Calculated properties

Compound; System; Functional; Remark; Result
solid In(C7H14NOS)3 (C7H14NOS has SMILES CC(C)N(C(=O)[S-])C(C)C); crystalline molecular solid, P-1 symmetry, primitive-cell Z = 2; r2SCAN+rVV10//rev-vdW-DF2; "the same calculation in rev-vdW-DF2 missed its lab check on differences between like compounds; melting and decomposition are ignored; a very soft mode may overstate the entropy and pressure"; log10 of the vapor pressure in Pa (200 °C) 0.4
Mn(C9H9S)(CO)3 (solid); crystalline molecular solid, P21/m symmetry, primitive-cell Z = 2; r2SCAN+rVV10//rev-vdW-DF2; "the same calculation in rev-vdW-DF2 missed its lab check on differences between like compounds; melting and decomposition are ignored"; "log10 of the vapor pressure in Pa (25 °C) -2.9; log10 of the vapor pressure in Pa (50 °C) -1.4; log10 of the vapor pressure in Pa (100 °C) 1.0; log10 of the vapor pressure in Pa (150 °C) 2.8; sublimation temperature at a vapor pressure of 1 Torr 402 K"
solid Os(C6H8)(C6H6) (C6H8 has SMILES C1=CCCC=C1); molecular crystal, space group P212121, 4 formula units per primitive cell, hypothetical crystal structure derived from that of the Ru analogue; rev-vdW-DF2; "this method missed its lab check on differences between like compounds; melting and decomposition are ignored; this method overstates metal-organics' vapor pressures, on average over tenfold; this functional's sublimation energies depend on the pseudopotentials"; "log10 of the vapor pressure in Pa (25 °C) -1.2; log10 of the vapor pressure in Pa (50 °C) 0.1; log10 of the vapor pressure in Pa (100 °C) 2.2; log10 of the vapor pressure in Pa (150 °C) 3.8; sublimation temperature at a vapor pressure of 1 Torr 371 K"
solid Ti2(thd)2(OiPr)6; molecular crystal, sp. gr. P-1, primitive cell with 1 formula unit, packing borrowed from the Hf analogue (hypothetical), fully ordered model of a disordered crystal; r2SCAN+rVV10//rev-vdW-DF2; "the same calculation in rev-vdW-DF2 missed its lab check on differences between like compounds; melting and decomposition are ignored; a very soft mode may overstate the entropy and pressure"; "log10 of the vapor pressure in Pa (25 °C) -9.4; log10 of the vapor pressure in Pa (125 °C) -1.6; log10 of the vapor pressure in Pa (175 °C) 0.9; log10 of the vapor pressure in Pa (225 °C) 2.9; sublimation temperature at a vapor pressure of 1 Torr 477 K"